Calculated properties

Q: What does r²SCAN give for interstitial F in amorphous Ga2O3 (charge -1, as a fluoride ion, with F bonded to Ga at 2.01 Å, Ga at 2.02 Å) (remark: a learned potential made the glass)?
A: The harmonic frequency of the defect's highest localized mode with the host clamped is 362 cm⁻¹ and the net atomic charge of that F from Bader analysis is -0.80 e.